Li4ZnAs2 (space group R-3m) by r²SCAN -> theoretical density 2.922 g/cm3, average nearest-neighbor distance ⟨dNN⟩ 2.483 Å, cell length a 4.483 Å, c-axis lattice parameter 23.80 Å, Li-site bond distance averaged over the first neighbor shell 2.882 Å
KErPo₂ (space group P6₃/mmc) by GGA-PBEsol -> theoretical density 7.002 g/cm3, average nearest-neighbor distance ⟨dNN⟩ 3.250 Å, cell length a 4.544 Å, c-axis lattice parameter 16.56 Å, average of the 6 shortest interatomic distances from the Er site 3.147 Å
MgAl₃O (space group Pm3̄m) by r²SCAN -> theoretical density 2.588 g/cm3, average nearest-neighbor distance ⟨dNN⟩ 2.311 Å, cell length a 4.269 Å, average of the 2 shortest interatomic distances from the Al site 2.134 Å
vanadium disulfide (space group R3̄m) by r²SCAN+rVV10 -> theoretical density 3.530 g/cm3, average nearest-neighbor distance ⟨dNN⟩ 2.356 Å, cell length a 3.243 Å, c-axis lattice parameter 17.83 Å, average of the 6 shortest interatomic distances from the V site 2.356 Å
SrMgZn₂ (space group Amm2) by r²SCAN -> theoretical density 4.040 g/cm3, average nearest-neighbor distance ⟨dNN⟩ 2.761 Å, cell length a 4.294 Å, cell length b 3.961 Å, c-axis lattice parameter 11.73 Å, average of the 7 shortest interatomic distances from the Sr site 3.249 Å
ordered KAuSe₀.₅S₁.₅ (space group Amm2) by r²SCAN -> theoretical density 5.243 g/cm3, average nearest-neighbor distance ⟨dNN⟩ 2.622 Å, cell length a 3.557 Å, cell length b 10.78 Å, c-axis lattice parameter 10.69 Å, average distance between Se and its 2 nearest neighbours 2.466 Å
YRh₃Sn₂ (space group P6mm) by r²SCAN -> theoretical density 8.947 g/cm3, average nearest-neighbor distance ⟨dNN⟩ 2.708 Å, cell length a 5.678 Å, c-axis lattice parameter 4.221 Å, average of the 6 shortest interatomic distances from the Y site 2.958 Å
KSnHI₂ (space group P2₁/m) by rVV10 -> theoretical density 4.203 g/cm3, average nearest-neighbor distance ⟨dNN⟩ 2.616 Å, cell length a 8.509 Å, cell length b 4.602 Å, c-axis lattice parameter 8.951 Å, angle between the a and c axes of the conventional cell 111.5 deg
BeCd₃Se₂Te₂ (space group Pmm2) by r²SCAN -> theoretical density 5.508 g/cm3, average nearest-neighbor distance ⟨dNN⟩ 2.605 Å, cell length a 4.261 Å, cell length b 4.303 Å, c-axis lattice parameter 12.49 Å, average of the 4 shortest interatomic distances from the Cd site 2.726 Å
Cu₅Sn₂ (space group P4/mmm) by r²SCAN -> theoretical density 8.484 g/cm3, average nearest-neighbor distance ⟨dNN⟩ 2.674 Å, cell length a 3.786 Å, c-axis lattice parameter 7.580 Å, Cu-site bond distance averaged over the first neighbor shell 2.680 Å
Ca₂AlCoO₅ (space group P1) by r²SCAN (remark: not the ground state) -> theoretical density 3.929 g/cm3, average nearest-neighbor distance ⟨dNN⟩ 1.922 Å, cell length a 5.207 Å, cell length b 5.393 Å, c-axis lattice parameter 8.274 Å, average distance between Al and its 4 nearest neighbours 1.828 Å
ordered Sc₀.₅In₀.₂₅Ga₀.₂₅N (space group P4mm) by r²SCAN -> theoretical density 6.037 g/cm3, average nearest-neighbor distance ⟨dNN⟩ 2.166 Å, cell length a 3.197 Å, c-axis lattice parameter 8.896 Å, average of the 6 shortest interatomic distances from the Ga site 2.220 Å
Cs2Mg2AsSb (space group P4mm) by GGA-PBEsol -> theoretical density 4.320 g/cm3, average nearest-neighbor distance ⟨dNN⟩ 3.102 Å, cell length a 4.754 Å, c-axis lattice parameter 8.691 Å, average of the 13 shortest interatomic distances from the Cs site 3.943 Å
MoNiGe (space group Imma) by r²SCAN -> theoretical density 9.683 g/cm3, average nearest-neighbor distance ⟨dNN⟩ 2.497 Å, cell length a 4.734 Å, cell length b 4.988 Å, c-axis lattice parameter 6.602 Å, average of the 6 shortest interatomic distances from the Ge site 2.420 Å
c-zirconium(IV) nitride (space group I4̄3d), biaxial ε∥ = +1%, (001) plane by HSE -> theoretical density 7.061 g/cm3, average nearest-neighbor distance ⟨dNN⟩ 2.199 Å, d_min(N–first shell) 2.195 Å, d_max from N to its first coordination shell 2.679 Å, ε⊥ (normal to the (001) plane) -0.605 % [measured: unstrained Zr3N4 (cubic (c-Zr3N4), I-43d): density = 7.15 g/cm³]
ordered Al₀.₈Ga₀.₂As (space group Imm2) by r²SCAN -> theoretical density 4.011 g/cm3, average nearest-neighbor distance ⟨dNN⟩ 2.457 Å, cell length a 4.017 Å, cell length b 20.07 Å, c-axis lattice parameter 5.672 Å, average of the 4 shortest interatomic distances from the Al site 2.458 Å
MoW₂Ru₃Ni₆ (space group C2/m) by r²SCAN -> theoretical density 12.42 g/cm3, average nearest-neighbor distance ⟨dNN⟩ 2.563 Å, cell length a 9.141 Å, cell length b 5.138 Å, c-axis lattice parameter 6.376 Å, angle between the a and c axes of the conventional cell 92.19 deg
Hf4RhGa (space group P4/mmm) by r²SCAN -> theoretical density 12.82 g/cm3, average nearest-neighbor distance ⟨dNN⟩ 2.862 Å, cell length a 3.271 Å, c-axis lattice parameter 10.74 Å, average of the 12 shortest interatomic distances from the Ga site 3.017 Å
NaP₃ (space group I4/mcm) by r²SCAN -> theoretical density 1.864 g/cm3, average nearest-neighbor distance ⟨dNN⟩ 2.288 Å, cell length a 7.418 Å, c-axis lattice parameter 7.505 Å, average of the 8 shortest interatomic distances from the Na site 3.294 Å
AuAl (space group P2₁3) by r²SCAN -> theoretical density 11.24 g/cm3, average nearest-neighbor distance ⟨dNN⟩ 2.606 Å, cell length a 5.096 Å, average of the 13 shortest interatomic distances from the Au site 2.944 Å [measured: AuAl (monoclinic B31, P21/m): density = 10.7 g/cm³]
CsAu₂RhCl₆ (space group R3̄), under an applied pressure of 6 GPa by HSE -> theoretical density 5.885 g/cm3, average nearest-neighbor distance ⟨dNN⟩ 2.408 Å, average of the 6 shortest interatomic distances from the Au site 3.035 Å
ordered Sc₀.₄In₀.₆N (space group Imm2) by r²SCAN -> theoretical density 5.544 g/cm3, average nearest-neighbor distance ⟨dNN⟩ 2.123 Å, cell length a 3.508 Å, cell length b 17.41 Å, c-axis lattice parameter 4.949 Å, average of the 4 shortest interatomic distances from the In site 2.166 Å
Mn6Zn2CN (space group Fm-3m) by r²SCAN (remark: doubtful: two programs disagree under PBEsol) -> theoretical density 6.415 g/cm3, average nearest-neighbor distance ⟨dNN⟩ 2.153 Å
MoNiGe₂ (space group P4mm) by GGA-PBEsol -> theoretical density 8.367 g/cm3, average nearest-neighbor distance ⟨dNN⟩ 2.589 Å, cell length a 2.728 Å, c-axis lattice parameter 7.999 Å, average of the 12 shortest interatomic distances from the Ge site 2.877 Å
Cs₂CaS₂ (space group Ibam) by HSE -> theoretical density 3.204 g/cm3, average nearest-neighbor distance ⟨dNN⟩ 3.017 Å, cell length a 7.778 Å, cell length b 13.78 Å, c-axis lattice parameter 7.157 Å, average distance between S and its 2 nearest neighbours 2.720 Å
CoNi₃ (space group R3̄m) by r²SCAN -> theoretical density 9.241 g/cm3, average nearest-neighbor distance ⟨dNN⟩ 2.455 Å, cell length a 2.455 Å, c-axis lattice parameter 24.27 Å, average of the 12 shortest interatomic distances from the Ni site 2.463 Å
FrLiCdTeSe (space group C222₁) by r²SCAN -> theoretical density 5.583 g/cm3, average nearest-neighbor distance ⟨dNN⟩ 2.959 Å, cell length a 6.482 Å, cell length b 15.62 Å, c-axis lattice parameter 6.452 Å, average of the 8 shortest interatomic distances from the Cd site 3.002 Å
CmPd₂ (space group Fd3̄m) by GGA-PBEsol (remark: not the ground state) -> theoretical density 13.87 g/cm3, average nearest-neighbor distance ⟨dNN⟩ 2.845 Å, cell length a 7.609 Å, average of the 6 shortest interatomic distances from the Pd site 2.690 Å
CdHgMg₄S₆ (space group P3m1) by HSE -> theoretical density 3.518 g/cm3, average nearest-neighbor distance ⟨dNN⟩ 2.475 Å, cell length a 4.083 Å, c-axis lattice parameter 19.70 Å, average of the 4 shortest interatomic distances from the Mg site 2.466 Å
BN (space group F-43m), -2.4% uniaxial strain along [001] by r²SCAN -> theoretical density 3.547 g/cm3, average nearest-neighbor distance ⟨dNN⟩ 1.557 Å, d_min(B–first shell) 1.557 Å, d_max from B to its first coordination shell 1.557 Å, mean strain normal to the load axis 0.463 % [measured: unstrained BN (cubic (borazon), F-43m): density = 3.45 g/cm³ (single crystal)]
Ca₃At₄I₂ (space group P1̄) by HSE06+D3 -> theoretical density 5.086 g/cm3, average nearest-neighbor distance ⟨dNN⟩ 3.184 Å, cell length a 7.907 Å, cell length b 7.906 Å, c-axis lattice parameter 8.611 Å, average distance between At and its 3 nearest neighbours 3.232 Å
NaTe (space group R3m) by HSE -> theoretical density 3.852 g/cm3, average nearest-neighbor distance ⟨dNN⟩ 3.002 Å, cell length a 4.994 Å, c-axis lattice parameter 18.03 Å, Te-site bond distance averaged over the first neighbor shell 2.813 Å